[PBEsol on r²SCAN+rVV10 geometries] a free-standing (210) film of 8 cation layers cut from antipolar orthorhombic (Pbca) HfO2, indexed on a 10.0 × 5.2 × 5.0 Å cell, with 3 H2O taken up on each face per 73 Å² cell (remark: not checked against measurements): E_rel w.r.t. monoclinic P21/c bulk and H2O(g) at 0 K = 177.2 meV per cation, energy of the parent bulk crystal relative to the bulk monoclinic (P21/c) phase = 42.3 meV per cation